Simulation summary

SevenNet-0 (machine-learned potential) predicts that cubic PrN (Fm-3m) (biaxially strained by +1% in the (001) plane) (remark: without LO-TO splitting) has a highest phonon wavenumber at q = 0 (without LO–TO splitting) of 186 1/cm. DFT (LDA) gives orthorhombic PbHg4S5 (Imm2) (remark: without LO-TO splitting) a highest phonon wavenumber at q = 0 (without LO–TO splitting) of 316 1/cm. MACE-MPA-0 (machine-learned potential) gives cubic LiCNi3 (Pm-3m) an incompressibility of 167 GPa. MACE-MPA-0 (machine-learned potential) predicts that hexagonal YGa5 (P6/mmm) has a c11 of 65.10 GPa, a c12 of 57.38 GPa, a c13 of 39.09 GPa, a c33 of 62.16 GPa and a c44 of -5.45 GPa.